Na₂O₈ScTa₂ (P4/mmm, No. 123)
functional: r2SCAN
remark: doubtful: it includes the strain energy of another functional's geometry
formation energy per atom: -2.41 eV per atom